DFT results

CdPbCs2Br3Cl3 (space group R3, No. 146) by r2SCAN+rVV10 -> net magnetization 0.00 μB per atom
Sn2SbTe2 (space group R3m), temperature: 300, bands: hse06, carriers: electrons, doping: 19 by perturbation theory (r2SCAN) -> optical dielectric constant (AMSET input) 39.8
barium tin sulfide BaSn5S6 (space group P2_1, No. 4) by r2SCAN+rVV10 -> volume per atom 25.5 Å3/atom
titanium beryllium carbide Ti2Be2C3 (space group R-3m, No. 166), (0001)-oriented surface by r2SCAN -> electron work function 3.88 eV